* amorphous InGaZnO4 of low density (5.53 g/cm³), In atom (bonded to 6 O; 3.96 Å from the defect) at an O vacancy holding one H (charge -1; as H on metal; the missing O was bonded to 1 In and 2 Zn; nearest metals Zn at 1.2 Å, In at 1.9 Å, Zn at 2.1 Å, Ga at 3.1 Å and Zn at 3.7 Å): LAK on r2SCAN geometries (remark: such values missed their lab check, which had only other elements; a learned potential made the glass; metals trap two of the electrons, and in HSE06 such forms are almost never as stable as charge +1; includes a lasting rearrangement of the glass) quadrupole coupling constant C_Q of ¹¹⁵In 110 MHz